Computed values

CeSI (cerium iodosulfide) in Pbca / r2SCAN+rVV10 / hole mass (along c): 32 m_e / hole mass (along a): 39 m_e
Zr6SnO2F22 in P63mc / r2SCAN / hole mass (in the ab plane): 15 m_e
Mg14ZnCrO16 in Pmmm / r2SCAN+U / hole mass (along a): 3.0 m_e / hole mass (along c): 44 m_e
Tl3Sm3NpS8 in R-3m / r2SCAN+rVV10 / hole mass (in the ab plane): 0.65 m_e / hole mass (along c): 0.25 m_e
Fe5Ti3O12 in P1 / r2SCAN+U / hole mass (at 2° from the normal to the bc plane): 9.0 m_e / hole mass (at 4° from the normal to the ac plane): 36 m_e
Rb(H2Se)(SeH) in Cmc21 / r2SCAN+rVV10 / hole mass (along c): 3.3 m_e / hole mass (along b): 5.5 m_e / hole mass (along a): 10 m_e
K2RaSnTe4 in I-42m / r2SCAN+rVV10 / hole mass (in the ab plane): 0.69 m_e / hole mass (along c): 3.6 m_e
KTaN2 in I-42d / r2SCAN / hole mass (in the ab plane): 0.94 m_e / hole mass (along c): 1.7 m_e
LiInSnCl6 in P-31c / r2SCAN+rVV10 / hole mass (in the ab plane): 1.2 m_e / hole mass (along c): 0.60 m_e
MnGe6Se8 in R-3 / r2SCAN+rVV10 / hole mass (in the ab plane): 0.67 m_e / hole mass (along c): 1.9 m_e
Li2LaNpTe4 in P2/m / r2SCAN+rVV10 / hole mass (at 6° from [101]): 0.61 m_e / hole mass (at 8° from [10−1]): 2.9 m_e / hole mass (along b): 3.3 m_e
Na2Ba4Ru2O11 in Amm2 / r2SCAN / hole mass (along a): 3.6 m_e / hole mass (along c): 5.8 m_e / hole mass (along b): 38 m_e
RbHgGa2I8 in P-3 / r2SCAN+rVV10 / hole mass (in the ab plane): 2.6 m_e / hole mass (along c): 6.5 m_e
Tl2POF5 in I4mm / r2SCAN+rVV10 / hole mass (in the ab plane): 0.98 m_e / hole mass (along c): 3.6 m_e
Ag2AsPS4 in P1 / r2SCAN+rVV10 / hole mass (at 6° from [1−1−1]): 0.59 m_e / hole mass (at 7° from [101]): 1.8 m_e / hole mass (at 23° from [11−1]): 4.7 m_e
LiGeN in P63mc / r2SCAN+rVV10 / hole mass (in the ab plane): 2.7 m_e / hole mass (along c): 0.40 m_e